DD-r2SCAN + one-dimensional multiphonon theory with HSE06 coupling gives a rhodium atom occupying a hafnium lattice site in monoclinic HfO₂ (P2₁/c) (spin magnetic moments of 3 and 2 μB in charge states +2 and +1, respectively) (remark: the same atoms are lower as another defect; the spin is unsure; a lower electronic state was found; the host also self-traps holes; from an extrapolated curve; such values missed their lab check badly, and real capture can be far faster) a σp (direct multiphonon, 300 K, q = +1) of 5e-19 cm².
HISS + one-dimensional multiphonon theory with HSE06 coupling predicts that a carbon atom occupying a nitrogen lattice site in β-Si₃N₄ (N sublattice position coordinated by 3 Si atoms, mean separation 1.74 Å, total spin magnetization 1 μB (charge state 0), 0 μB (charge state -1), metastable state of the 0 defect) (remark: from an extrapolated curve; other routes probably dominate; such values missed their lab check badly, and real capture can be far faster) has a σp (direct multiphonon, 300 K, q = -1) of 3.4e-18 cm².